Simulation summary

* Ru$_2$La$_2$Ca$_3$ [C2/m]: DFT-r2SCAN formation energy -0.12 eV per atom
* CrK$_3$O$_4$ [Fmm2]: r²SCAN+U formation energy -1.96 eV per atom
* FeNbSi [P2$_1$/m]: DFT-r2SCAN formation energy -0.55 eV per atom
* Zr3Co2PtAl3 [P-62m]: DFT-r2SCAN formation energy -0.71 eV per atom
* Hg$_2$AgBr$_6$ [C2/c]: r²SCAN+rVV10 formation energy -0.41 eV per atom
* CuZr$_5$Sb$_3$ [P6$_3$/mcm]: DFT-r2SCAN formation energy -0.78 eV per atom
* NbVFe [Imma]: DFT-r2SCAN formation energy -0.06 eV per atom
* MoNbHf [Amm2]: DFT-r2SCAN formation energy -0.07 eV per atom
* BaGdI4 [C2/c]: r²SCAN+rVV10 formation energy -1.76 eV per atom
* Pt$_3$Co$_2$La$_8$ [C2/m]: DFT-r2SCAN formation energy -0.55 eV per atom
* SnCuPd$_4$ [C2/m]: DFT-r2SCAN formation energy -0.32 eV per atom
* MoZrSc$_2$O$_8$ [Cmmm]: DFT-r2SCAN formation energy -3.19 eV per atom
* AuPtMg$_2$ [P4/mmm]: DFT-r2SCAN formation energy -0.75 eV per atom
* SmTeI [Pmmn]: r²SCAN+rVV10 formation energy -1.66 eV per atom
* AlGaNi$_2$ [P4/mmm]: DFT-r2SCAN formation energy -0.52 eV per atom
* Al$_2$GaScO$_6$ [C2/c]: DFT-r2SCAN formation energy -3.08 eV per atom
* Sn$_3$Ag$_2$Ca$_3$ [Cmcm]: DFT-r2SCAN formation energy -0.58 eV per atom
* Nb6Mo5Pd [Immm]: DFT-r2SCAN formation energy -0.14 eV per atom
* La3Zn2In [P4/mmm]: DFT-r2SCAN formation energy -0.43 eV per atom
* LaO2 [P-1]: DFT-r2SCAN formation energy -3.07 eV per atom
* PdNi$_4$Sc [F$\bar{4}$3m]: DFT-r2SCAN formation energy -0.36 eV per atom
* GaZn$_2$Rh$_4$Hf [P4/mmm]: DFT-r2SCAN formation energy -0.81 eV per atom
* Bi$_2$Ag$_2$Na$_3$Rb [Pm]: r²SCAN+rVV10 formation energy -0.31 eV per atom
* LiCoRhF6 [P42nm]: r²SCAN+U formation energy -2.33 eV per atom
* WP4O13 [P-1]: r²SCAN+rVV10 formation energy -2.17 eV per atom
* CsSi$_2$P$_3$ [C2/c]: DFT-r2SCAN formation energy -0.45 eV per atom
* Pu$_2$NiRbS$_4$ [Cmcm]: DFT-r2SCAN formation energy -1.73 eV per atom
* Ho$_2$(C$_2$O$_4$)(HPO$_3$)$_2$·4H$_2$O [P$\bar{1}$]: DFT-r2SCAN formation energy -1.81 eV per atom
* VNbCAs [P6$_3$mc]: DFT-r2SCAN formation energy -0.66 eV per atom
* Sc3InS [Pnma]: DFT-r2SCAN formation energy -1.13 eV per atom
* YAsS [P4/nmm]: DFT-r2SCAN formation energy -1.78 eV per atom
* ZrMnCu$_2$S$_4$ [I$\bar{4}$2m]: DFT-r2SCAN formation energy -0.99 eV per atom